First-principles data

stibnite antimony trisulfide, substitutional gold on the antimony site, on the 4c site with 6 S neighbours at a mean 2.84 Å, with the pure elements as reservoirs
functional: rev-vdW-DF2 with HSE06 band edges
remark: not checked against measurements
formation energy with Fermi level in mid gap: 1.31 eV
most stable charge with Fermi level in mid gap: -2 e